{"compound": "decomposition of adsorbed Mo(NH)(PF3)2 to adsorbed Mo(PF3)2 and NH over the Mo/N-terminated (001) surface of β-Mo2N", "method": "rev-vdW-DF2", "dTS(Mo-N), breaking bond [angstrom]": 3.04, "abs(ν_imag) at the TS, rigid slab [1/cm]": 176, "Q_ads^TS (Bader, net) [e]": -1.61, "zero-point energy correction to the forward activation energy [eV]": -0.08}
{"compound": "reaction Mo(N(CH3)2)3* → Mo(N(CH3)2)2* + N(CH3)2* on Mo(111)", "method": "rev-vdW-DF2", "dTS(Mo-N), breaking bond [angstrom]": 2.74, "abs(ν_imag) at the TS, rigid slab [1/cm]": 96, "Q_ads^TS (Bader, net) [e]": -0.82, "zero-point energy correction to the forward activation energy [eV]": -0.03}
{"compound": "reaction Mo((CH3)3CN)2* → Mo((CH3)3CN)* + (CH3)3CN* on Si-terminated Mo3Si(110)", "method": "rev-vdW-DF2", "dTS(Mo-N), breaking bond [angstrom]": 2.85, "abs(ν_imag) at the TS, rigid slab [1/cm]": 81, "Q_ads^TS (Bader, net) [e]": -1.60, "zero-point energy correction to the forward activation energy [eV]": -0.03}
{"compound": "the reaction Mo((CH3)3CN)(N(CH3)2)* → Mo((CH3)3CN)* + N(CH3)2* on Si-terminated Mo5Si3(110)", "method": "rev-vdW-DF2", "remark": "the barrier may be too low, as DFT didn't follow the whole path", "dTS(Mo-N), breaking bond [angstrom]": 3.27, "abs(ν_imag) at the TS, rigid slab [1/cm]": 86, "Q_ads^TS (Bader, net) [e]": -1.12, "zero-point energy correction to the forward activation energy [eV]": -0.01}